Q: What does Boltzmann equation in PET-MAD, on a structure that the potential relaxed and DFT didn't give for TiSnO<sub>4</sub> (P2/c, No. 13) (temperature: 300)?
A: The wave-like tunneling fraction of κ<sub>L</sub> at 300 K from the Boltzmann transport equation with a machine learning potential is 4 %, the 4-phonon scattering normalised by total scattering for heat-transporting modes at 300 K (phonon Boltzmann equation, MLFF) is 4 % and the Λ at κ<sub>cum</sub>/κ<sub>L</sub> = 0.5 (MLP-based phonon BTE, 300 K) is 44.5 nm.

Task: estimate the Boltzmann equation in PET-MAD, on a structure that the potential relaxed and DFT didn't result for NaYO2 (R-3m) (temperature: 300).
Answer: wave-like tunneling fraction of κ<sub>L</sub> at 300 K from the Boltzmann transport equation with a machine learning potential 3 %, 4-phonon scattering normalised by total scattering for heat-transporting modes at 300 K (phonon Boltzmann equation, MLFF) 14 % and Λ at κ<sub>cum</sub>/κ<sub>L</sub> = 0.5 (MLP-based phonon BTE, 300 K) 13.2 nm

Q: What does Boltzmann equation in PET-MAD, on a structure that the potential relaxed and DFT didn't give for CaMgBeSb<sub>2</sub> (P3m1, No. 156) (temperature: 300, grain: 50)?
A: The wave-like tunneling fraction of κ<sub>L</sub> at 300 K from the Boltzmann transport equation with a machine learning potential is 3 %, the 4-phonon scattering normalised by total scattering for heat-transporting modes at 300 K (phonon Boltzmann equation, MLFF) is 9 %, the Λ at κ<sub>cum</sub>/κ<sub>L</sub> = 0.5 (MLP-based phonon BTE, 300 K) is 38.2 nm and the direction-averaged κ<sub>L</sub> for 50 nm grains at 300 K from the phonon BTE with an MLIP is 1.77 W/mK.

Task: estimate the Boltzmann equation in PET-MAD, on a structure that the potential relaxed and DFT didn't result for LiZn<sub>2</sub>ScS<sub>4</sub> (P-3m1, No. 164) (temperature: 300).
Answer: wave-like tunneling fraction of κ<sub>L</sub> at 300 K from the Boltzmann transport equation with a machine learning potential 10 %, 4-phonon scattering normalised by total scattering for heat-transporting modes at 300 K (phonon Boltzmann equation, MLFF) 13 % and Λ at κ<sub>cum</sub>/κ<sub>L</sub> = 0.5 (MLP-based phonon BTE, 300 K) 8.0 nm

Task: estimate the Boltzmann equation in PET-MAD, on a structure that the potential relaxed and DFT didn't result for Cs<sub>3</sub>GaS<sub>3</sub> (C2/m, No. 12) (temperature: 300).
Answer: wave-like tunneling fraction of κ<sub>L</sub> at 300 K from the Boltzmann transport equation with a machine learning potential 18 %, 4-phonon scattering normalised by total scattering for heat-transporting modes at 300 K (phonon Boltzmann equation, MLFF) 9 % and Λ at κ<sub>cum</sub>/κ<sub>L</sub> = 0.5 (MLP-based phonon BTE, 300 K) 14.3 nm

Task: estimate the Boltzmann equation in PET-MAD, on a structure that the potential relaxed and DFT didn't result for Na<sub>5</sub>BiMo<sub>4</sub>O<sub>16</sub> (I4<sub>1</sub>/a, No. 88) (temperature: 300).
Answer: wave-like tunneling fraction of κ<sub>L</sub> at 300 K from the Boltzmann transport equation with a machine learning potential 45 %, 4-phonon scattering normalised by total scattering for heat-transporting modes at 300 K (phonon Boltzmann equation, MLFF) 10 % and Λ at κ<sub>cum</sub>/κ<sub>L</sub> = 0.5 (MLP-based phonon BTE, 300 K) 13.4 nm

Q: What does Boltzmann equation in PET-MAD, on a structure that the potential relaxed and DFT didn't give for Li<sub>3</sub>Y<sub>2</sub>Rh<sub>9</sub>O<sub>18</sub> (C2/m, No. 12) (temperature: 300)?
A: The wave-like tunneling fraction of κ<sub>L</sub> at 300 K from the Boltzmann transport equation with a machine learning potential is 10 %, the 4-phonon scattering normalised by total scattering for heat-transporting modes at 300 K (phonon Boltzmann equation, MLFF) is 17 % and the Λ at κ<sub>cum</sub>/κ<sub>L</sub> = 0.5 (MLP-based phonon BTE, 300 K) is 15.7 nm.

Q: What does Boltzmann equation in PET-MAD, on a structure that the potential relaxed and DFT didn't give for AuScS<sub>2</sub> (R-3m, No. 166) (temperature: 300)?
A: The wave-like tunneling fraction of κ<sub>L</sub> at 300 K from the Boltzmann transport equation with a machine learning potential is 1 %, the 4-phonon scattering normalised by total scattering for heat-transporting modes at 300 K (phonon Boltzmann equation, MLFF) is 12 % and the Λ at κ<sub>cum</sub>/κ<sub>L</sub> = 0.5 (MLP-based phonon BTE, 300 K) is 36.9 nm.

Task: estimate the Boltzmann equation in PET-OMat, on a structure that the potential relaxed and DFT didn't result for CuTh<sub>3</sub>PO<sub>5</sub> (P3m1, No. 156) (temperature: 300).
Answer: wave-like tunneling fraction of κ<sub>L</sub> at 300 K from the Boltzmann transport equation with a machine learning potential 4 %, 4-phonon scattering normalised by total scattering for heat-transporting modes at 300 K (phonon Boltzmann equation, MLFF) 3 % and Λ at κ<sub>cum</sub>/κ<sub>L</sub> = 0.5 (MLP-based phonon BTE, 300 K) 48.8 nm

Q: What does Boltzmann equation in PET-MAD, on a structure that the potential relaxed and DFT didn't give for Y<sub>3</sub>PS<sub>3</sub> (I4<sub>1</sub>32, No. 214) (temperature: 300)?
A: The wave-like tunneling fraction of κ<sub>L</sub> at 300 K from the Boltzmann transport equation with a machine learning potential is 7 %, the 4-phonon scattering normalised by total scattering for heat-transporting modes at 300 K (phonon Boltzmann equation, MLFF) is 3 % and the Λ at κ<sub>cum</sub>/κ<sub>L</sub> = 0.5 (MLP-based phonon BTE, 300 K) is 63.3 nm.

Task: estimate the Boltzmann equation in PET-MAD, on a structure that the potential relaxed and DFT didn't result for AgInZrS<sub>4</sub> (Imma, No. 74) (temperature: 300).
Answer: wave-like tunneling fraction of κ<sub>L</sub> at 300 K from the Boltzmann transport equation with a machine learning potential 20 %, 4-phonon scattering normalised by total scattering for heat-transporting modes at 300 K (phonon Boltzmann equation, MLFF) 15 % and Λ at κ<sub>cum</sub>/κ<sub>L</sub> = 0.5 (MLP-based phonon BTE, 300 K) 9.7 nm

Task: estimate the Boltzmann equation in PET-OMAD, on a structure that the potential relaxed and DFT didn't result for Ca<sub>2</sub>PtO<sub>4</sub> (Cmmm, No. 65) (temperature: 300).
Answer: wave-like tunneling fraction of κ<sub>L</sub> at 300 K from the Boltzmann transport equation with a machine learning potential 1 %, 4-phonon scattering normalised by total scattering for heat-transporting modes at 300 K (phonon Boltzmann equation, MLFF) 5 % and Λ at κ<sub>cum</sub>/κ<sub>L</sub> = 0.5 (MLP-based phonon BTE, 300 K) 48.0 nm

Q: What does Boltzmann equation in PET-MAD, on a structure that the potential relaxed and DFT didn't give for KBeB<sub>3</sub>N<sub>4</sub> (P-6m2, No. 187) (temperature: 300)?
A: The wave-like tunneling fraction of κ<sub>L</sub> at 300 K from the Boltzmann transport equation with a machine learning potential is 1 %, the 4-phonon scattering normalised by total scattering for heat-transporting modes at 300 K (phonon Boltzmann equation, MLFF) is 14 % and the Λ at κ<sub>cum</sub>/κ<sub>L</sub> = 0.5 (MLP-based phonon BTE, 300 K) is 16.3 nm.

Task: estimate the Boltzmann equation in PET-MAD, on a structure that the potential relaxed and DFT didn't result for Y<sub>2</sub>O<sub>3</sub> (C2/m, No. 12) (temperature: 300).
Answer: wave-like tunneling fraction of κ<sub>L</sub> at 300 K from the Boltzmann transport equation with a machine learning potential 19 %, 4-phonon scattering normalised by total scattering for heat-transporting modes at 300 K (phonon Boltzmann equation, MLFF) 11 % and Λ at κ<sub>cum</sub>/κ<sub>L</sub> = 0.5 (MLP-based phonon BTE, 300 K) 14.5 nm

Q: What does Boltzmann equation in PET-MAD, on a structure that the potential relaxed and DFT didn't give for ZrSn<sub>2</sub>O<sub>6</sub> (Pnnm, No. 58) (temperature: 300, grain: 20)?
A: The wave-like tunneling fraction of κ<sub>L</sub> at 300 K from the Boltzmann transport equation with a machine learning potential is 3 %, the 4-phonon scattering normalised by total scattering for heat-transporting modes at 300 K (phonon Boltzmann equation, MLFF) is 4 %, the Λ at κ<sub>cum</sub>/κ<sub>L</sub> = 0.5 (MLP-based phonon BTE, 300 K) is 64.2 nm and the direction-averaged κ<sub>L</sub> for 20 nm grains at 300 K from the phonon BTE with an MLIP is 8.54 W/mK.

Q: What does Boltzmann equation in PET-MAD, on a structure that the potential relaxed and DFT didn't give for AgIn2S3I (Ima2) (temperature: 300)?
A: The wave-like tunneling fraction of κ<sub>L</sub> at 300 K from the Boltzmann transport equation with a machine learning potential is 13 %, the 4-phonon scattering normalised by total scattering for heat-transporting modes at 300 K (phonon Boltzmann equation, MLFF) is 12 % and the Λ at κ<sub>cum</sub>/κ<sub>L</sub> = 0.5 (MLP-based phonon BTE, 300 K) is 39.6 nm.

Task: estimate the Boltzmann equation in PET-MAD, on a structure that the potential relaxed and DFT didn't result for Ba3ZrSiSe7 (P63) (temperature: 300).
Answer: wave-like tunneling fraction of κ<sub>L</sub> at 300 K from the Boltzmann transport equation with a machine learning potential 27 %, 4-phonon scattering normalised by total scattering for heat-transporting modes at 300 K (phonon Boltzmann equation, MLFF) 9 % and Λ at κ<sub>cum</sub>/κ<sub>L</sub> = 0.5 (MLP-based phonon BTE, 300 K) 17.2 nm

Task: estimate the Boltzmann equation in PET-MAD, on a structure that the potential relaxed and DFT didn't result for YTaO<sub>4</sub> (P2/c, No. 13) (temperature: 300).
Answer: wave-like tunneling fraction of κ<sub>L</sub> at 300 K from the Boltzmann transport equation with a machine learning potential 5 %, 4-phonon scattering normalised by total scattering for heat-transporting modes at 300 K (phonon Boltzmann equation, MLFF) 3 % and Λ at κ<sub>cum</sub>/κ<sub>L</sub> = 0.5 (MLP-based phonon BTE, 300 K) 25.5 nm

Task: estimate the Boltzmann equation in PET-MAD, on a structure that the potential relaxed and DFT didn't result for LaPaO<sub>4</sub> (R-3m, No. 166) (temperature: 300).
Answer: wave-like tunneling fraction of κ<sub>L</sub> at 300 K from the Boltzmann transport equation with a machine learning potential 9 %, 4-phonon scattering normalised by total scattering for heat-transporting modes at 300 K (phonon Boltzmann equation, MLFF) 5 % and Λ at κ<sub>cum</sub>/κ<sub>L</sub> = 0.5 (MLP-based phonon BTE, 300 K) 12.4 nm

Task: estimate the Boltzmann equation in PET-MAD, on a structure that the potential relaxed and DFT didn't result for Rb<sub>2</sub>PdPt<sub>2</sub>Se<sub>4</sub> (Fmmm, No. 69) (temperature: 300).
Answer: wave-like tunneling fraction of κ<sub>L</sub> at 300 K from the Boltzmann transport equation with a machine learning potential 9 %, 4-phonon scattering normalised by total scattering for heat-transporting modes at 300 K (phonon Boltzmann equation, MLFF) 17 % and Λ at κ<sub>cum</sub>/κ<sub>L</sub> = 0.5 (MLP-based phonon BTE, 300 K) 7.4 nm

Q: What does Boltzmann equation in PET-MAD, on a structure that the potential relaxed and DFT didn't give for BiInO<sub>4</sub> (Cmmm, No. 65) (temperature: 300)?
A: The wave-like tunneling fraction of κ<sub>L</sub> at 300 K from the Boltzmann transport equation with a machine learning potential is 1 %, the 4-phonon scattering normalised by total scattering for heat-transporting modes at 300 K (phonon Boltzmann equation, MLFF) is 9 % and the Λ at κ<sub>cum</sub>/κ<sub>L</sub> = 0.5 (MLP-based phonon BTE, 300 K) is 44.6 nm.

Q: What does Boltzmann equation in PET-OMat, on a structure that the potential relaxed and DFT didn't give for Rb4UO5 (I4) (temperature: 300)?
A: The wave-like tunneling fraction of κ<sub>L</sub> at 300 K from the Boltzmann transport equation with a machine learning potential is 9 %, the 4-phonon scattering normalised by total scattering for heat-transporting modes at 300 K (phonon Boltzmann equation, MLFF) is 11 % and the Λ at κ<sub>cum</sub>/κ<sub>L</sub> = 0.5 (MLP-based phonon BTE, 300 K) is 24.3 nm.

Task: estimate the Boltzmann equation in PET-MAD, on a structure that the potential relaxed and DFT didn't result for CsRbPt<sub>3</sub>Se<sub>4</sub> (Fmm2, No. 42) (temperature: 300).
Answer: wave-like tunneling fraction of κ<sub>L</sub> at 300 K from the Boltzmann transport equation with a machine learning potential 8 %, 4-phonon scattering normalised by total scattering for heat-transporting modes at 300 K (phonon Boltzmann equation, MLFF) 16 % and Λ at κ<sub>cum</sub>/κ<sub>L</sub> = 0.5 (MLP-based phonon BTE, 300 K) 12.3 nm

Q: What does Boltzmann equation in PET-MAD, on a structure that the potential relaxed and DFT didn't give for Cu<sub>4</sub>TiS<sub>4</sub> (P-43m, No. 215) (temperature: 300)?
A: The wave-like tunneling fraction of κ<sub>L</sub> at 300 K from the Boltzmann transport equation with a machine learning potential is 4 %, the 4-phonon scattering normalised by total scattering for heat-transporting modes at 300 K (phonon Boltzmann equation, MLFF) is 22 %, the Λ at κ<sub>cum</sub>/κ<sub>L</sub> = 0.5 (MLP-based phonon BTE, 300 K) is 81.7 nm, the 300 K lattice thermal conductivity (LTC) along a from the Peierls–Boltzmann equation using a machine-learned potential is 3.59 W/mK, the lattice contribution to the thermal conductivity along b at 300 K (Boltzmann transport, ML interatomic potential) is 3.59 W/mK and the κ<sub>L</sub>,c(300 K) from MLIP + phonon BTE is 3.59 W/mK.

Q: What does Boltzmann equation in PET-MAD, on a structure that the potential relaxed and DFT didn't give for Mg2TaN3 (C2/c) (temperature: 300)?
A: The wave-like tunneling fraction of κ<sub>L</sub> at 300 K from the Boltzmann transport equation with a machine learning potential is 18 %, the 4-phonon scattering normalised by total scattering for heat-transporting modes at 300 K (phonon Boltzmann equation, MLFF) is 10 % and the Λ at κ<sub>cum</sub>/κ<sub>L</sub> = 0.5 (MLP-based phonon BTE, 300 K) is 3.7 nm.

Q: What does Boltzmann equation in PET-MAD, on a structure that the potential relaxed and DFT didn't give for Sc<sub>2</sub>Be<sub>2</sub>C<sub>2</sub>O (R-3m, No. 166) (temperature: 300)?
A: The wave-like tunneling fraction of κ<sub>L</sub> at 300 K from the Boltzmann transport equation with a machine learning potential is 1 %, the 4-phonon scattering normalised by total scattering for heat-transporting modes at 300 K (phonon Boltzmann equation, MLFF) is 7 % and the Λ at κ<sub>cum</sub>/κ<sub>L</sub> = 0.5 (MLP-based phonon BTE, 300 K) is 42.2 nm.

Task: estimate the Boltzmann equation in PET-MAD, on a structure that the potential relaxed and DFT didn't result for Cs<sub>2</sub>Ag<sub>2</sub>TiS<sub>4</sub> (P4<sub>2</sub>/mcm, No. 132) (temperature: 300).
Answer: wave-like tunneling fraction of κ<sub>L</sub> at 300 K from the Boltzmann transport equation with a machine learning potential 10 %, 4-phonon scattering normalised by total scattering for heat-transporting modes at 300 K (phonon Boltzmann equation, MLFF) 16 % and Λ at κ<sub>cum</sub>/κ<sub>L</sub> = 0.5 (MLP-based phonon BTE, 300 K) 15.9 nm

Q: What does Boltzmann equation in PET-MAD, on a structure that the potential relaxed and DFT didn't give for LiScO<sub>2</sub> (I4<sub>1</sub>/amd, No. 141) (temperature: 300)?
A: The wave-like tunneling fraction of κ<sub>L</sub> at 300 K from the Boltzmann transport equation with a machine learning potential is 11 %, the 4-phonon scattering normalised by total scattering for heat-transporting modes at 300 K (phonon Boltzmann equation, MLFF) is 27 % and the Λ at κ<sub>cum</sub>/κ<sub>L</sub> = 0.5 (MLP-based phonon BTE, 300 K) is 27.0 nm.

Task: estimate the Boltzmann equation in PET-MAD, on a structure that the potential relaxed and DFT didn't result for Nb<sub>3</sub>SbS<sub>6</sub> (Cm, No. 8) (temperature: 300).
Answer: wave-like tunneling fraction of κ<sub>L</sub> at 300 K from the Boltzmann transport equation with a machine learning potential 2 %, 4-phonon scattering normalised by total scattering for heat-transporting modes at 300 K (phonon Boltzmann equation, MLFF) 10 % and Λ at κ<sub>cum</sub>/κ<sub>L</sub> = 0.5 (MLP-based phonon BTE, 300 K) 37.1 nm

Task: estimate the Boltzmann equation in PET-MAD, on a structure that the potential relaxed and DFT didn't result for FePS (P2<sub>1</sub>/c, No. 14) (temperature: 300).
Answer: wave-like tunneling fraction of κ<sub>L</sub> at 300 K from the Boltzmann transport equation with a machine learning potential 0.0 %, 4-phonon scattering normalised by total scattering for heat-transporting modes at 300 K (phonon Boltzmann equation, MLFF) 5 % and Λ at κ<sub>cum</sub>/κ<sub>L</sub> = 0.5 (MLP-based phonon BTE, 300 K) 75.6 nm

Q: What does Boltzmann equation in PET-MAD, on a structure that the potential relaxed and DFT didn't give for half-Heusler VRuSb (F-43m) (temperature: 300)?
A: The wave-like tunneling fraction of κ<sub>L</sub> at 300 K from the Boltzmann transport equation with a machine learning potential is 1 %, the 4-phonon scattering normalised by total scattering for heat-transporting modes at 300 K (phonon Boltzmann equation, MLFF) is 8 % and the Λ at κ<sub>cum</sub>/κ<sub>L</sub> = 0.5 (MLP-based phonon BTE, 300 K) is 41.0 nm.

Q: What does Boltzmann equation in PET-OMAD, on a structure that the potential relaxed and DFT didn't give for BiAsO<sub>4</sub> (I4<sub>1</sub>/amd, No. 141) (temperature: 300)?
A: The wave-like tunneling fraction of κ<sub>L</sub> at 300 K from the Boltzmann transport equation with a machine learning potential is 9 %, the 4-phonon scattering normalised by total scattering for heat-transporting modes at 300 K (phonon Boltzmann equation, MLFF) is 12 % and the Λ at κ<sub>cum</sub>/κ<sub>L</sub> = 0.5 (MLP-based phonon BTE, 300 K) is 16.8 nm.